DFT results

crystal; space group; case; theory; remark; result; experiment
(110) Zr8N2O3 surface; #12; d_slab = 11.0 Å; r²SCAN; -; surface energy 2.06 J m⁻²; -
Sc2PTe2; -; 2D sheet; SG4; -; vacuum work function 5.36 eV; -
PtPd3; P-6m2; -; r²SCAN; -; D(E) averaged from about 0.4 eV below to about 0.4 eV above EF 1.663 states/eV per atom; -
(100) CaPd2InGa surface; #129; d_slab = 6.5 Å; r²SCAN; -; surface energy 0.95 J m⁻²; -
Mg2La; #194; -; GGA-PBEsol; -; D(E) averaged from about 0.4 eV below to about 0.4 eV above EF 1.081 states/eV per atom; -
BaHOI; #62; Ca(Ba) defect, sublattice concentration 1/8; vdW-DF-C09; doubtful: it includes the strain energy of another functional's geometry; substitutional energy 0.37 eV; -
Sr2ZnSeO6; #225; -; BEEF-vdW; -; "νH 0.267; isotropic aggregate VP 6.099 km/s; transverse sound velocity vt of the polycrystalline aggregate 3.441 km/s; θD from the mean sound velocity 494.6 K"; -
Ga7PAs2Sb4; #44; neutral V(Ga) defect (site 6 of 7), cell size N_atoms = 28; r²SCAN; -; "mean outward relaxation of the nearest neighbours around the defect -0.090 Å; maximum atomic displacement in the host lattice 0.177 Å"; -
(110) Zr3Mn2Zn surface; #123; d_slab = 4.5 Å; WC; doubtful: it includes the strain energy of another functional's geometry; surface energy 1.97 J m⁻²; -
(010) Cd2HgTe3 surface; #44; d_slab = 20.7 Å; optB86b-vdW; doubtful: it includes the strain energy of another functional's geometry; surface energy 0.35 J m⁻²; -
ordered Hf0.2Zr0.8Se1.4Te0.6; #156; -; DFT-LDA; -; D(E) averaged from about 0.4 eV below to about 0.4 eV above EF 0.249 states/eV per atom; -
ordered CoSe0.75S1.25; #146; -; SCAN; doubtful: it includes the strain energy of another functional's geometry; CoS2–CoSe2 mixing energy (Pa-3 endmembers as reference) 107.2 meV per atom; -
CrPdP; #189; -; rev-vdW-DF2+SOC; -; magnetic moment per atom 1.00 Bohr magnetons per atom; -
B-Ta2O5; #15; Mo(Ta) defect, x_Mo = 25%; GW (G0W0 from r2SCAN); -; "calculated widest band gap in the vicinity of the Fermi level 1.958 eV; calculated energy gap between occupied and unoccupied states 1.552 eV"; undoped Ta2O5 (phase not stated): band gap = 4.2 eV (300 K)
TiVN; P3m1; (11-20) surface, 8.7 Å film; EV93; -; magnetic moment per atom 0.12 Bohr magnetons per atom; -
Sr4Zn2Sb3P; Cm; -; BEEF-vdW; doubtful: it includes the strain energy of another functional's geometry; Sr2ZnSb2–Sr2ZnP2 mixing energy (Ibam endmembers as reference) 20.58 meV per atom; -
(001) CsF2 surface; #139; d_slab = 7.1 Å; HSE; -; D(E) averaged from about 0.2 eV below to about 0.2 eV above EF 1.764 states/eV per atom; -
ordered Zr0.5Ti0.5As; #160; -; GGA-PBEsol; -; formation energy per atom -1.03 eV per atom; -
RhPtNiGa; #216; -; GGA-PBEsol; -; calculated energy band gap 0.00 eV; -
Mg3BN3; P63/m; (0001) surface, 11.2 Å film; r²SCAN; -; E_vac − E_VBM 5.01 eV; -
Ba3MnGe2O8; #164; neutral V(Ba) defect (23-fold site), relative to the pure elements, supercell of 28 atoms; GGA-PBEsol; doubtful: the cell's symmetry or starting geometry may have kept it from a lower structure; E_form 5.96 eV; -
MgCu2SnTe4; I-42m; Hf substituting for Sn, 1 in 4; GGA-PBEsol; -; substitutional energy -0.61 eV; -
Zr3Ru2Si4; #12; -; PET-MAD-S 1.6 (machine-learned potential); -; "arithmetic mean of the Voigt and Reuss shear moduli 74.64 GPa; polycrystalline Young's modulus (Hill) 193.2 GPa; νH 0.294; isotropic aggregate VP 6.209 km/s; transverse sound velocity vt of the polycrystalline aggregate 3.355 km/s; θD from the mean sound velocity 439.1 K"; -
rhombohedral Bi2Se3; #166; C(Se) defect (3-fold site), x_C = 8.33%; PBEsol+SOC; doubtful: the moment doesn't fit the electron count, so bands are partly filled on this k-mesh; "cell spin magnetic moment 1.3 μ_B; highest spin moment of any atom 0.390 μ_B; maximum absolute local orbital moment 0.009 μ_B"; -
(10-10) MgYPd surface; #189; d_slab = 6.4 Å; GGA-PBEsol; -; D(E) averaged from about 0.2 eV below to about 0.2 eV above EF 0.788 states/eV per atom; -
Ta2WCN2; #1; S(N) defect (site 2 of 2), sublattice concentration 1/12; mBEEF; doubtful: it includes the strain energy of another functional's geometry; substitutional energy 3.37 eV; -
Ti3Cu4Si2; #189; -; r²SCAN; -; D(E) averaged from about 0.4 eV below to about 0.4 eV above EF 0.473 states/eV per atom; -
BaMgAu2Zn2; P-3m1; (10-10) surface, 11.7 Å film; optB88-vdW; -; vacuum work function 3.31 eV; -
MgSiPAs; -; (010) surface slab, ~8 Å thick ({110} of the parent tetragonal lattice), outermost As replaced by Sb; HSE; -; E_vac − E_CBM 4.08 eV; -
(110) ScPt2Zn surface; #123; d_slab = 7.0 Å; PET-OMAD-S (machine-learned potential); -; surface energy 1.20 J m⁻²; -
HfSnPtSe6; -; vanadium atom occupying a Sn lattice site in a sheet, sublattice concentration 1/4; r²SCAN; -; vacuum work function 5.87 eV; -
Ni10Sn3; #176; In(Sn) defect, sublattice concentration 1/6; optB88-vdW; doubtful: it includes the strain energy of another functional's geometry; substitutional energy 0.31 eV; -